| compound | symmetry | system | method | remark | average electron effective mass [m_0] |
|---|---|---|---|---|---|
| ordered Cd0.6Zn0.4S0.4Te0.6 | Imm2, orthorhombic | - | DFT-r2SCAN | - | 0.11 |
| WSSe | Pmma | sheet, 1 layer | HSE12s | - | 0.31 |
| InGa3Al2AsSb5 | P1 | - | DFT-PBEsol | doubtful: the gap is so narrow that the bands may be inverted | 0.02 |
| RbCaF3 | P4/mbm | - | DFT-PBEsol | - | 0.50 |